First-principles data

Within ωB97M-V//ωB97X-D3(BJ), the gas-phase dissociation RhCp(PF3)⁺ → Rh(PF3)⁺ + Cp (remark: not checked against measurements) is found to have a dissociation energy D_0 of 3.75 eV.
Within ωB97M-V//ωB97X-D3(BJ), the gas-phase dissociation PCl2⁻ → PCl⁻ + Cl (remark: not checked against measurements) is found to have a dissociation energy D_0 of 3.84 eV.